Calculated properties

compound & space group & system & functional & remark & energy of H2O's fragments side by side by a learned potential, which relaxed the structures [eV] \\
\hline
monoclinic Ti2BC & C2/m, monoclinic & (40-3) face & PET-MAD, on structures that it relaxed and DFT didn't & on (40−3), next to Ti & -2.98 \\